diffusion of the Al vacancy along the coincidence interface of CoAl(110) with Si-terminated 3C-SiC(111), 8:11 supercell match, relative rotation 12.4°, with the strain (3.1% and -3.3%) applied to SiC / DFT (r2SCAN) (remark: this method missed its lab check; an idealized interface; the host has moments that may be an artifact; not relaxed in its magnetic state; the interface was relaxed in a higher electronic state) / segregation energy referenced to the identical defect in bulk CoAl (negative values favor segregation): -1.14 eV